DFT results

Crystal & Symmetry & Functional & Net magnetic moment [μB per atom] \\
\hline
CoMoO₃(SeO₃)·H₂O & P1̄ & r2SCAN+U & 0.0 \\
perovskite TlMnF₃ & - & r2SCAN+U & 0.0 \\
Zr4VSe8 & C2/m & r2SCAN meta-GGA & 0.0 \\
Ti2FeAl3 & P63/mmc & r2SCAN meta-GGA & 0.0 \\
Na₂Ca₂NpO₆ & C2/m & r2SCAN meta-GGA & 0.1 \\
CoGaRhO₄ & P4₁22 & r2SCAN+U & 0.0 \\
TiTaCr & Imma & r2SCAN meta-GGA & 0.0 \\
CsPuSe₂ & R3̄m & r2SCAN+rVV10 & 1.2 \\
FeCoZn & I4mm & r2SCAN meta-GGA & 1.5 \\
Zr5AgPb3 & P63/mcm & r2SCAN meta-GGA & 0.0 \\
K₄CaPu₃O₈ & R3̄m & r2SCAN+U & 0.9 \\
PtIn₇GeO₈ & F4̄3m & r2SCAN meta-GGA & 0.0 \\
CsYCrCl₆ & C2 & r2SCAN+U+rVV10 & 0.4 \\
Na₃Zn₂NiF₉ & P3̄m1 & r2SCAN+U & 0.0 \\
Li4SnIrO6 & C2 & r2SCAN meta-GGA & 0.0 \\
Cs₃Li₂PuCl₉ & P3̄m1 & r2SCAN+rVV10 & 0.3 \\